Calculated properties

Au3Ag4 (Immm, orthorhombic), +2.4% strain applied along the [010] axis by EAM (force field) => strain energy per atom 1.557 meV/atom, σ_uniaxial (tensile > 0) 1.255 GPa
2H-YCuO2 (P63/mmc), -0.8% uniaxial strain along [0001] by DFT (PBEsol) => strain energy per atom 0.653 meV/atom, σ_uniaxial (tensile > 0) -1.728 GPa
Sr2PtH4 (I4/mmm), +1% biaxial strain in the (001) plane by vdW-DF3-opt1 => strain energy per atom 0.756 meV/atom, average of the two in-plane principal stresses (tension taken as positive) 0.975 GPa
ordered Zr2.5Ti0.5Sn (I4/mmm, tetragonal), [001]–[110] shear strain: +3% by PET-OMat-S (machine-learned potential) => strain energy per atom 3.583 meV/atom, shear stress σ_s 1.735 GPa
SnSi6C (Pm, monoclinic), -1.5% isotropic strain within the (100) plane by DFT (PBEsol) => strain energy per atom 5.993 meV/atom, average of the two in-plane principal stresses (tension taken as positive) -3.573 GPa
HfZrTiS6 (P3m1, trigonal), -1.5% strain applied along the [11-20] axis by r2SCAN+D3(BJ) => strain energy per atom 2.186 meV/atom, σ_uniaxial (tensile > 0) -2.205 GPa
MgCd2S3 (P-3m1, trigonal), -1.5% isotropic strain within the (0001) plane by PET-OMAD-S (machine-learned potential) => strain energy per atom 3.713 meV/atom, average of the two in-plane principal stresses (tension taken as positive) -2.131 GPa
Cd2Zn4SeS5 (P1), +1% uniaxial strain along [001] by PBEsol+D3 => strain energy per atom 0.453 meV/atom, σ_uniaxial (tensile > 0) 0.711 GPa